Calculations on a full inhibitor layer of butylphosphonic acid (bound by BuPO3H2 + OH* → PC4H10O3* + H2O) on amorphous Ta2O5 with 4.7 OH per 100 Å² of surface (1.27 nm² supercell, coverage of 4.7 molecules/nm²) with r2SCAN+rVV10 (remark: one patch of a glass that a learned potential made; sensitive to the site; the slab has a lower form) yield a mean length of the O-Ta bonds to the surface of 2.09 Å, a mean Bader charge of a molecule's largest adsorbed fragment of -0.67 e and a change in the cell's dipole moment from the uninhibited surface (positive if its positive end points outward) of 0.44 e Å.